| formula | system | theory | remark | Arrhenius activation energy of the reaction from the adsorbed state (250 °C) [eV] | log10 of the rate constant of the reaction from the adsorbed state in s⁻¹ (250 °C) | log10 of the reaction probability per collision (250 °C) |
|---|---|---|---|---|---|---|
| a-SiO2 with an OH site density of 4.1 sites/nm² | reaction O-H* + HfCp(NMe2)3 → O-Hf(C5H5)(NMe2)2* + HNMe2 (HfCp(NMe2)3 = (cyclopentadienyl)tris(dimethylamido)hafnium) at a full inhibitor layer of trimethoxy(propyl)silane (bound by Si(nPr)(OMe)3 + H* → SiC5H13O2* + CH4O; 2.8 per nm²), less one molecule per cell,, surface cell area 1.45 nm², p = 10 Pa | transition-state theory on rev-vdW-DF2//r2SCAN+rVV10 | not checked against measurements; from a constrained structure, not a true saddle; one patch of a glass that a learned potential made; the slab has a lower form; the top may be a constrained point on the way into the layer; with estimated vibrations | 1.35 | -2.8 | -14.8 |